With transition-state theory on r2SCAN+rVV10, we obtain for the reaction O-H* + SiMe3(NEt2) → O-SiMe2(NEt2)* + CH4 (first ligand exchange) on amorphous SiO2 with an areal OH density of 4.1 groups/nm² (1.45 nm² cell) (remark: this method missed its lab check on barriers; one patch of a glass that a learned potential made) a log10 of the rate constant of crossing the barrier in s⁻¹ (from the adsorbed state, 100 °C) of -6.6, a log10 of the rate constant of crossing the barrier in s⁻¹ (from the adsorbed state, 200 °C) of -2.5, a log10 of the rate constant of crossing the barrier in s⁻¹ (from the adsorbed state, 300 °C) of 0.1 and a log10 of the rate constant of crossing the barrier in s⁻¹ (from the adsorbed state, 400 °C) of 2.0.